Computed values

orthorhombic TiV3O8 (Cmmm), neutral Ti antisite on the vanadium site (site 1 of 2), simulation box of 24 atoms by DFT-PBEsol → density of states within about 0.4 eV of the Fermi energy 0.405 states/eV per atom, spin polarization near the Fermi level 75.38 %, net spin magnetisation per cell 5 μ_B, maximum local spin moment 0.788 μ_B
tetragonal W14TaMo (I-42m) by DFT (LDA) → density of states within about 0.4 eV of the Fermi energy 0.440 states/eV per atom, mixing enthalpy with respect to P-4m2 W7Mo and P-4m2 W7Ta -2.439 meV per atom
ZrCuSi2 (P4/nmm), Ta substituting for Zr, 25% Ta by DFT (LDA) → density of states within about 0.4 eV of the Fermi energy 0.252 states/eV per atom
Si2CGe (P-4m2), B substituting for C, 25% B by DFT-r2SCAN → density of states within about 0.4 eV of the Fermi energy 0.201 states/eV per atom
rutile-type IrO2 by DFT-r2SCAN → density of states within about 0.4 eV of the Fermi energy 0.476 states/eV per atom
LaIrP (I41md) by DFT-PBEsol → density of states within about 0.4 eV of the Fermi energy 0.610 states/eV per atom
hexagonal CaPdPb (P-62m), neutral Pd-site vacancy (next to 3 Ca and 6 Pb), simulation box of 27 atoms by DFT-PBEsol → density of states within about 0.4 eV of the Fermi energy 0.487 states/eV per atom
cubic Co3S4 (Fd-3m) by DFT-PBEsol → density of states within about 0.4 eV of the Fermi energy 0.628 states/eV per atom